First-principles data

Calculations on a (101) film of Ti2Ni (about 14 Å thick ({310} on the underlying cubic axes), with Nb for the outermost Ti) with GGA-PBEsol yield a workfunction of 3.7 eV.

Calculations on a (001) slab of iridium germanide (IrGe₄) [Ccce] (5.7 Å film) with GGA-PBEsol yield a workfunction of 4.2 eV.

With r²SCAN, we obtain for a (110) slab of uranium platinum carbide (U₂PtC₂) [I4/mmm] (7.4 Å film) (remark: doubtful) a workfunction of 3.1 eV.

With GGA-PBEsol, we obtain for a film, in (101̄0) orientation, of nickel zinc germanide (Ni₆Zn₂Ge) (about 12 Å thick (on the ordered crystal's own axes), with Pd for the outermost Ni) a workfunction of 4.9 eV.